{"formula": "boron interstitial at site 2 (1 Ti and 2 Si neighbours) in an amorphous Ti₀.₅₀Si₀.₅₀ contact layer on silicon (sample 4)", "xc": "a tunnelling model on HSE06+SOC", "log10 of the contact resistivity in Ω cm²": -8.47}
{"formula": "substitutional Sn on Ge site 4 (2 Ti, 3 Ge and 1 Si neighbors) in the amorphous Ti₀.₃₃(Si,Ge)0.67 contact film on Si₀.₅Ge₀.₅ (sample 4)", "xc": "a tunnelling model on HSE06+SOC", "log10 of the contact resistivity in Ω cm²": -8.97}
{"formula": "In_Si in the film at the a-Ti₀.₅₀Si₀.₅₀/Si interface (wide sample 5, site 1, coordination: 3 Ti, 3 Si)", "xc": "a tunnelling model on HSE06 (VASP, unrelaxed)", "log10 of the contact resistivity in Ω cm²": -8.60}
{"formula": "Si₀.₅Ge₀.₅/amorphous Ti₀.₅₀(Si,Ge)0.50 interface (sample 12) with As in place of Si at site 1 of layer 1 (neighboring atoms: 2 Ge and 2 Si)", "xc": "a tunnelling model on r2SCAN (our DFT code, unrelaxed, k points: 4)", "log10 of the contact resistivity in Ω cm²": -9.25}
{"formula": "a-Ti₀.₅₀(Si,Ge)0.50/Si₀.₅Ge₀.₅ contact sample #13 with Ga_Ge at film site #1 (5 Ti + 1 Ge coordination)", "xc": "a tunnelling model on HSE06+SOC", "log10 of the contact resistivity in Ω cm²": -8.70}
{"formula": "Al for Ge in plane 1 (site 3, with 2 Ti, 1 Ge and 2 Si as neighbours) at a contact of amorphous Ti0.33(Si,Ge)0.67 on Si0.5Ge0.5, sample 3", "xc": "a tunnelling model on r2SCAN (VASP, relaxed)", "log10 of the contact resistivity in Ω cm²": -9.13}
{"formula": "Sb for Si in the film (site 11, with 6 Ti and 2 Si as neighbours) at a contact of amorphous Ti0.62Si0.38 on Si, sample 2", "xc": "a tunnelling model on HSE06+SOC", "log10 of the contact resistivity in Ω cm²": -9.02}
{"formula": "S_Si at the a-Ti₀.₅₀Si₀.₅₀/Si interface (wide sample 1, layer 1, site 1, nearest neighbors: 2 Ti, 3 Si)", "xc": "a tunnelling model on r2SCAN (VASP, unrelaxed)", "log10 of the contact resistivity in Ω cm²": -9.39}